{"formula": "clean In2O3(111) (bixbyite, space group Ia-3)", "case": "surface In atom (bonded to 5 O, and to O of the adsorbate; 1.0 Å below the adsorbate-free surface's top heavy atom; one of 2 alike) beside intact adsorbed acetylacetone (enol), coverage 0.56 per nm²", "xc": "r2SCAN ΔSCF on r2SCAN+rVV10 geometries", "remark": "at best metastable, as a reacted form is lower", "core-level In 3d5/2 binding-energy shift (relative to the substrate's own line) [eV]": 0.08, "initial-state part of the In 3d5/2 shift (relative to the substrate's own line) [eV]": -0.08, "final-state (screening) part of the In 3d5/2 shift (relative to the substrate's own line) [eV]": 0.16}